SevenNet-0 (machine-learned potential) predicts that Cs2AgScCl6 (P4/mmm) has a formation energy of -1.85 eV per atom.
PET-OMat-S (machine-learned potential) predicts that ordered AlP0.25As0.5Sb0.25 (Cm) has a formation energy of -0.40 eV per atom.